First-principles data

PbGe3 (space group P-4m2), at the lattice parameters of SnGe3
functional: LDA
remark: doubtful
density of electronic states g(E) within roughly 0.2 eV on either side of the Fermi level: 0.107 states/eV per atom

NbTaHfSi3 (space group I4mm)
functional: GGA-PBE
density of electronic states g(E) within roughly 0.2 eV on either side of the Fermi level: 0.594 states/eV per atom